Computed values

hybrid DFT (HSE06) predicts that the C(N)-V(Al) associate in aluminum nitride (AlN) (spin state with total moment 1 μB for defect charge +3 and 0 μB for defect charge +2) (remark: it has rearranged away from the named sites; the same atoms are lower as another defect; an unsure charge correction; such energies were too low in their lab check) has a vertical emission energy if radiative (electron capture at charge +3) of 3.45 eV, a vertical photoionization energy (electron release from charge +2) of 5.52 eV, a vertical emission energy if radiative (hole capture at charge +2) of 0.07 eV and a vertical photoionization energy (hole release from charge +3) of 2.15 eV. HISS predicts that the Si(C)-F(i) associate in 4H-silicon carbide (C k-site, spin moment 1 μB at q = +2, 0 μB at q = +1, not the ground-state structure at q = +1 but a metastable one) (remark: one charge is never the lowest (negative U); such values missed their lab check) has a vertical emission energy if radiative (electron capture at charge +2) of 2.30 eV and a vertical photoionization energy (hole release from charge +2) of 1.39 eV. DD-r²SCAN predicts that the F(O)-V(Ga) associate in β-gallium oxide (C2/m, monoclinic) (CN(Ga site) = 4 O at 1.84 Å on average, CN(O site) = 3 Ga at 1.91 Å on average, total moment 2 μ_B in the 0 charge state and 1 μ_B in the -1 charge state) (remark: such values missed their lab check) has a vertical emission energy if radiative (electron capture at charge 0) of 2.00 eV and a vertical photoionization energy (electron release from charge -1) of 4.88 eV. HISS gives Al on Ga's site next to interstitial F in InGaZnO4 (P2/m) (with its cations ordered, net spin 1 μB at charge 0 and 0 μB at charge -1) (remark: such values missed their lab check) a vertical emission energy if radiative (electron capture at charge 0) of 0.95 eV, a vertical photoionization energy (electron release from charge -1) of 3.88 eV, a vertical emission energy if radiative (hole capture at charge -1) of 0.17 eV and a vertical photoionization energy (hole release from charge 0) of 3.10 eV.